First-principles data

## the reaction H2* → 2 H* on Ir(111) precovered with 2.5 Me-amd per nm², 1.61 nm² cell, Me-amd: N,N'-dimethylacetamidinate
rev-vdW-DF2 results
remark: the saddle is mainly another motion than the bond's breaking
breaking H–H bond length in the transition state: 0.78 Å
imaginary frequency of the transition state (magnitude, rigid slab): 413 cm-1
net atomic Bader charges summed over the adsorbate in the transition state: 0.00 e
zero-point vibrational energy correction to the forward reaction barrier: -0.01 eV